Calculated properties

At the HSE06 on r²SCAN geometries level, an O atom (bonded to 1 In, 1 Ga and 2 Zn; 2.56 Å from the defect) at two interstitial H from a split H2 (charge 0; as one H on metal and a hydroxyl; the metals nearest to either H are In at 1.9 Å, Zn at 2.4 Å, Zn at 2.4 Å, Zn at 2.5 Å and Zn at 2.5 Å) in amorphous In-Ga-Zn oxide (In:Ga:Zn = 2:1:2) (remark: such values missed their lab check; a learned potential made the glass) shows an oxygen-17 quadrupolar coupling C_Q of 3.52 MHz.

At the LAK on r²SCAN geometries level, an O atom (bonded to 1 In and 3 Zn; 3.31 Å from the defect) at an O vacancy (charge +2; the missing O was bonded to 2 In and 1 Zn; nearest metals Zn at 2.3 Å, In at 2.3 Å, In at 2.8 Å, In at 3.1 Å and In at 3.2 Å) in amorphous In-Ga-Zn-O (In:Ga:Zn = 2:1:3) (remark: such values missed their lab check; a learned potential made the glass) shows an oxygen-17 quadrupolar coupling C_Q of -1.50 MHz.

At the r2SCAN meta-GGA level, an O atom (bonded to 2 In and 1 Ga at 1.81 to 2.16 Å) in amorphous In-Ga-Zn-O (In:Ga:Zn = 3:2:1) (defect-free quenched configuration #3) (remark: such values missed their lab check; a learned potential made the glass) shows an oxygen-17 quadrupolar coupling C_Q of 5.34 MHz and an EFG asymmetry parameter η of 0.29.

At the HSE06 on r²SCAN geometries level, an O atom (of a hydroxyl; neighbours Ga at 1.87 Å (which has 4 O), Zn at 2.10 Å (4 O); H at 0.961 Å; 0.96 Å from the defect) at interstitial H (charge -1; as a hydroxyl; nearest metals Ga at 2.4 Å, Ga at 2.6 Å, Zn at 2.7 Å, Ga at 2.8 Å and Ga at 2.8 Å) in amorphous Ga-Zn-O with Ga:Zn = 1:1 (remark: such values missed their lab check; a learned potential made the glass; metals trap two of the electrons) shows an oxygen-17 quadrupolar coupling C_Q of -6.24 MHz and an EFG asymmetry parameter η of 0.65.

At the LAK on r²SCAN geometries level, an O atom (bonded to 3 Ga; 4.00 Å from the defect) at interstitial H (charge -1; as a hydroxyl; nearest metals Zn at 2.3 Å, Ga at 2.3 Å, Ga at 2.4 Å, Ga at 2.7 Å and Ga at 3.0 Å) in amorphous Ga-Zn-O with Ga:Zn = 5:1 (remark: such values missed their lab check; a learned potential made the glass; metals trap two of the electrons; includes a lasting rearrangement of the glass) shows an oxygen-17 quadrupolar coupling C_Q of 5.26 MHz.

At the LAK on r²SCAN geometries level, an O atom (bonded to 1 Ga and 2 Zn; 3.70 Å from the defect) at interstitial H (charge -1; as H on metal; nearest metals Zn at 1.6 Å, Ga at 2.9 Å, Zn at 3.0 Å, Zn at 3.2 Å and Ga at 3.4 Å) in amorphous Ga-Zn oxide (Ga:Zn = 1:2) (remark: such values missed their lab check; a learned potential made the glass; usually not the lowest form at this charge) shows an oxygen-17 quadrupolar coupling C_Q of 5.05 MHz.

At the r2SCAN meta-GGA level, an O atom (bonded to 3 Ga; 3.38 Å from the defect) at interstitial H (charge -1; as H on metal; nearest metals Ga at 1.6 Å, Ga at 1.8 Å, Ga at 2.9 Å, Ga at 3.1 Å and In at 3.2 Å) in amorphous In-Ga-O with In:Ga = 1:2 (remark: such values missed their lab check; a learned potential made the glass; usually not the lowest form at this charge; includes a lasting rearrangement of the glass) shows an oxygen-17 quadrupolar coupling C_Q of 6.19 MHz and an EFG asymmetry parameter η of 0.13.

According to r2SCAN meta-GGA, an O atom (bonded to 3 In and 1 Zn; 3.37 Å from the defect) at an O vacancy holding one H (charge +1; as H on metal; the missing O was bonded to 4 In; nearest metals In at 2.0 Å, In at 2.5 Å, In at 2.6 Å, In at 3.4 Å and In at 4.2 Å) in amorphous In-Ga-Zn-O (In:Ga:Zn = 10:1:1) (remark: such values missed their lab check; a learned potential made the glass) has an oxygen-17 quadrupolar coupling C_Q of 4.85 MHz and an EFG asymmetry parameter η of 0.26.

According to LAK on r²SCAN geometries, an O atom (bonded to 2 In and 1 Zn; to 2 In, 1 Ga and 1 Zn without the defect; 2.49 Å from the defect) at an O vacancy (charge +2; the missing O was bonded to 1 In and 3 Zn; nearest metals Zn at 2.0 Å, Zn at 2.5 Å, In at 2.5 Å, Zn at 2.9 Å and Zn at 3.2 Å) in a-InGaZnO4 at a low density of 4.75 g/cm³ (remark: such values missed their lab check; a learned potential made the glass) has an oxygen-17 quadrupolar coupling C_Q of 4.99 MHz.

According to LAK on r²SCAN geometries, an O atom (bonded to 3 Zn; to 1 In and 3 Zn without the defect; 3.13 Å from the defect) at interstitial H (charge -1; as H on metal; nearest metals Zn at 1.6 Å, Zn at 1.7 Å, Zn at 3.2 Å, Zn at 3.2 Å and Zn at 3.2 Å) in amorphous In-Zn-O with In:Zn = 1:2 (remark: such values missed their lab check; a learned potential made the glass; usually not the lowest form at this charge) has an oxygen-17 quadrupolar coupling C_Q of 3.67 MHz.

At the LAK on r²SCAN geometries level, an O atom (bonded to 2 In and 2 Zn; 3.62 Å from the defect) at interstitial H (charge +1; as a hydroxyl; nearest metals In at 2.6 Å, In at 2.6 Å, In at 2.7 Å, Zn at 2.8 Å and Zn at 2.9 Å) in amorphous In-Zn-O with In:Zn = 2:1 (remark: such values missed their lab check; a learned potential made the glass) shows an oxygen-17 quadrupolar coupling C_Q of 2.01 MHz.

According to r2SCAN meta-GGA, an O atom (bonded to 1 In, 1 Ga and 1 Zn; 3.62 Å from the defect) at interstitial H (charge +1; as a hydroxyl; nearest metals In at 2.5 Å, Ga at 2.6 Å, Zn at 2.6 Å, In at 2.6 Å and In at 2.7 Å) in amorphous In-Ga-Zn-O (In:Ga:Zn = 3:1:1) (remark: such values missed their lab check; a learned potential made the glass) has an oxygen-17 quadrupolar coupling C_Q of 4.40 MHz and an EFG asymmetry parameter η of 0.40.

According to LAK on r²SCAN geometries, an O atom (bonded to 1 In and 2 Ga; 3.79 Å from the defect) at an O vacancy holding two H (charge +2; as one H on metal and a hydroxyl; the missing O was bonded to 1 In and 2 Ga; nearest metals Ga at 1.8 Å, Ga at 1.9 Å, In at 2.5 Å, Ga at 3.2 Å and Ga at 3.6 Å) in amorphous In-Ga oxide (In:Ga = 1:5) (remark: such values missed their lab check; a learned potential made the glass) has an oxygen-17 quadrupolar coupling C_Q of 4.58 MHz.

At the LAK on r²SCAN geometries level, an O atom (bonded to 3 In; 3.48 Å from the defect) at an O vacancy holding one H (charge -1; as H on metal; the missing O was bonded to 2 In and 1 Ga; nearest metals Ga at 1.9 Å, In at 2.2 Å, In at 2.3 Å, In at 3.0 Å and In at 3.6 Å) in amorphous In-Ga-O with In:Ga = 2:1 (remark: such values missed their lab check; a learned potential made the glass; it may ionize in a larger cell; metals trap two of the electrons, and in HSE06 such forms are almost never as stable as charge +1; includes a lasting rearrangement of the glass) shows an oxygen-17 quadrupolar coupling C_Q of 3.53 MHz.

According to HSE06 on r²SCAN geometries, an O atom (bonded to 3 Ga at 1.86 to 2.04 Å) in amorphous Ga-Zn-O with Ga:Zn = 2:1 (defect-free quenched configuration #7) (remark: such values missed their lab check; a learned potential made the glass) has an oxygen-17 quadrupolar coupling C_Q of 6.09 MHz.

According to HSE06 on r²SCAN geometries, an O atom (bonded to 4 Zn at 1.91 to 2.01 Å) in amorphous Ga-Zn-O with Ga:Zn = 1:5 (defect-free quenched configuration #5) (remark: such values missed their lab check; a learned potential made the glass; the sign means little, as η is near 1) has an oxygen-17 quadrupolar coupling C_Q of -1.15 MHz.